Simulation summary

With HSE06, we obtain for La₂Fe₂SiGe₃ in Pm, no. 6 a calculated Eg of 0.00 eV.

Calculations on an InAl₄As₃Sb₂(010) slab in Cm, no. 8 (4.2 Å film) with rVV10 yield a CBM depth below vacuum of 3.75 eV.

Calculations on a BaPtZn₃(100) slab in I4mm, no. 107 (8.8 Å film) with HSEsol+SOC (remark: doubtful: the cells may differ in a second way, such as a distortion that only some of them made, so their differences needn't come from the stated change) yield a DOS near EF (about ±0.2 eV) of 0.380 states/eV per atom.

Calculations on a neutral As-on-P antisite (site 2 of 2) in La6As2P3Se in P-1 (36-atom cell) with r2SCAN yield an average nearest-neighbor outward relaxation at the defect site of 0.032 angstrom and a largest displacement magnitude among host-lattice atoms of 0.038 angstrom.